revPBE run on Ta₂HfC₃ (space group P3̄m1, No. 164), (101̄0) face, thickness t = 5.5 Å finished: work function = 4.1 eV
vdW-DF-C09 run on PdPtGeSi (space group Pmc2₁, No. 26), (010) face, thickness t = 12.2 Å finished: work function = 4.3 eV
LDA run on MgZn2-type Os₂Zr, (101̄0) face, thickness t = 9.0 Å finished: work function = 3.7 eV
r²SCAN run on Mo₂WSi₆ (space group C222, No. 21), (001) face, thickness t = 13.2 Å finished: work function = 4.1 eV